crystal & symmetry & case & theory & remark & result & experiment \\
\hline
monoclinic AuIn3 & C2/m, No. 12 & - & GGA-PBEsol & - & a 6.179 angstrom; unit-cell edge length b 3.576 angstrom; cell parameter along the c axis 8.829 angstrom; density 9.532 g cm⁻³; nearest-neighbor distance averaged over all atoms 2.877 angstrom; lattice angle β of the conventional cell 104.8 deg & - \\
monoclinic SnHfSiO6 & P2, No. 3 & uniaxial strain ∥ [010]: -3% & LDA & - & average electron effective mass 0.76 mₑ & - \\
15R-carborundum & R3m, No. 160 & applied [0001]–[11-20] shear of +1.5% & GFN1-xTB (tight binding) & - & hole eff. mass (directional harmonic avg.) 0.917 mₑ & unstrained SiC (4H, P63mc): hole mass = 1 m_e (density-of-states) \\
arsenic(III) selenide & - & nanosheet & GGA-PBE & - & nearest-neighbor distance averaged over all atoms 2.520 angstrom; geometric thickness (center to center of the outermost atoms) 5.783 angstrom; a 3.776 angstrom; unit-cell edge length b 9.711 angstrom; mean first-shell distance at the As site 2.647 angstrom & - \\
monoclinic WTi3O8 & C2/m, No. 12 & +1% biaxial strain parallel to (001) & GGA-PBEsol & - & average DOS within approximately ±0.4 eV of the Fermi level 0.536 states/eV per atom & - \\
Cu2InScO4 & C2/m & - & MACE-MPA-0 (machine-learned potential) & - & bulk modulus B 118 GPa & - \\
orthorhombic PdNiGe2 & Pmn21, No. 31 & uniaxial strain ∥ [100]: +0.5% & GGA-PBEsol & - & average volume per atom 14.6 Å^3/atom & - \\
cubic strontium zirconium oxide & Pm-3m, No. 221 & fixed SrTiO3 cell & optB88-vdW & - & average electron effective mass 0.43 mₑ & - \\
orthorhombic YScTa2Ga4As4 & C222, No. 21 & uniaxial strain ∥ [100]: +2% & PW91 & - & average DOS within approximately ±0.4 eV of the Fermi level 0.443 states/eV per atom & - \\
orthorhombic WMo & Cmmm, No. 65 & P = 6 GPa & GGA-PBE & doubtful: it includes the strain energy of another functional's geometry & H − H(CuPt-type) -418.7 meV atom⁻¹ & - \\
vanadium(IV) oxide(R) & - & - & LDA & - & density 4.933 g cm⁻³; nearest-neighbor distance averaged over all atoms 1.882 angstrom; a 4.531 angstrom; cell parameter along the c axis 2.720 angstrom; mean bond length between the V site and its 6 nearest neighbours 1.889 angstrom & density = 4.65 g/cm³ (tetragonal, theoretical density), a = 4.554, c = 2.856 Å (tetragonal VO2(R), above the 68 C transition) \\
hexagonal Ti2Fe3Ga & P63/mmc, No. 194 & fixed Zr2Fe3Ga cell & revTPSS & doubtful & average DOS within approximately ±0.4 eV of the Fermi level 0.769 states/eV per atom; spin polarization near the Fermi level -7.51 %; largest atomic spin magnetic moment 1.988 μ_B & - \\
trigonal MnTiP2 & P-3m1, No. 164 & - & PET-OMat-S (machine-learned potential) & - & lowest zone-centre optic mode frequency (negative when imaginary) 220.3 cm-1 & - \\
monoclinic LiScAs2O7 & C2, No. 5 & uniaxial strain ∥ [100]: +2.4% & GGA-PBE & - & average electron effective mass 0.57 mₑ & - \\
orthorhombic Mg2Zn2SiGeO8 & Imm2, No. 44 & - & HSE06@PBE & - & calculated energy gap 4.47 eV & - \\
monoclinic W2Mo2S7Se & Pm, No. 6 & -2.4% (001) biaxial strain, out-of-plane dimension fixed & vdW-DF2 & doubtful & average electron effective mass 0.71 mₑ & - \\